Simulation summary

rock-salt indium(III) nitride was studied in r²SCAN+rVV10, where its E$_{form}$ equals -0.02 eV per atom. As measured, InN (wurtzite, P63mc) has a formation enthalpy of -21 kJ/mol (298 K). Within DFT-r2SCAN, a Zr$_{3}$RuOs$_{2}$B$_{3}$(311) slab in Pmma is found to have a work function Φ of 4.12 eV. CsLa12Zn6Ge5AsO13 in P21/m was studied in DFT-r2SCAN, where its compression modulus equals 82 GPa. Within PBE0, MnAl30GeO48 in P1 (remark: the magnetic order is undecided) is found to have a max. atomic moment of 4.06 μB and a saturation magnetic polarisation J$_{s}$ of 0.09 T. 1T-TaS2 in P-3m1 was studied in r²SCAN+rVV10, where its average surface energy of the equilibrium crystal shape equals 0.37 J m⁻², its Wulff area fraction of the main facet family equals 42 %, its flatness of the minimum-surface-energy crystal shape equals 2.66, its elongation of the equilibrium crystal shape equals 1, its degree of sphericity of the equilibrium crystal habit equals 0.80 and its formation energy of a 5 nm nanoparticle equals -1.119 eV per atom. Sr$_{2}$HgBi in P4/mmm was studied in r²SCAN+rVV10, where its rigidity modulus equals 24 GPa and its modulus of elasticity equals 59 GPa. Within r²SCAN+rVV10, the (100) surface of Ac2O3 in Pnma is found to have an E$_{surf}$ of 0.91 J m⁻². Zr$_{3}$Ir$_{2}$Au$_{3}$Cd in Cm was studied in DFT-r2SCAN, where its mean atomic volume equals 18.4 Å^3/atom. Within DFT-r2SCAN, the (010) surface of RuTeSe in Pbca is found to have an E$_{surf}$ of 0.87 J m⁻². Within DFT-r2SCAN, a zinc silicon nitride(001) slab in P$\bar{4}$m2 is found to have an E$_{surf}$ of 2.63 J m⁻². LuPO4 in I41/a was studied in DFT-r2SCAN, where its total magnetic moment per atom equals 0.00 μB/atom. KNaS$_{4}$ in I$\bar{4}$2d was studied in r²SCAN+rVV10, where its E$_{form}$ equals -0.76 eV per atom. TaWC$_{2}$ in P6$_{3}$/mmc was studied in DFT-r2SCAN, where its rigidity modulus equals 246 GPa and its modulus of elasticity equals 599 GPa. Within r²SCAN+rVV10, Sr$_{4}$Bi$_{2}$ScAlO$_{12}$ in P$\bar{1}$ is found to have a total magnetic moment per atom of 0.00 μB/atom. W12FeAl in Cmmm was studied in DFT-r2SCAN, where its compression modulus equals 282 GPa. LiGaAlO$_{2}$N in Cmc2$_{1}$ was studied in a calculation of effective masses (r²SCAN on HSE06's structure, without spin-orbit coupling), where its abs(E$_{c}$↑ − E$_{c}$↓) equals 0.00 eV, its energy of the next band above the CBM at the same k-point, relative to the CBM equals 2.83 eV, its minimum splitting between the top two valence bands near the VBM equals 0.50 eV, its smallest principal effective mass of holes equals 0.37 m0, its absolute VBM offset between spin channels equals 0.00 eV and its splitting between the top two valence bands at the VBM equals 0.58 eV.